First-principles data

ordered Hf0.5Zr0.5O2 (Pc), vacancy–La complex (V(O)–La(Hf)), polar orthorhombic phase, Hf and Zr in alternate (001) planes, charge 0, spin 1/2, on the O site with 2 Hf and 1 Zr at a mean 2.11 Å, about C1 symmetry, nucleus: O with 2 Hf at 2.08 to 2.33 Å and 2 Zr at 2.17 to 2.23 Å, 2.23 Å from the atom with the most spin / PBEsol on HSE06 geometries (remark: the sign means little, as η is near 1) / e²qQ/h for ¹⁷O: -0.93 MHz